DFT results

When LaCdAsSe (No. 59) is calculated with r²SCAN+rVV10, the bulk modulus is 65 GPa.
We ran DFT (r2SCAN) on ZrRu6AlC2 (No. 123) and found that its bulk modulus is 274 GPa.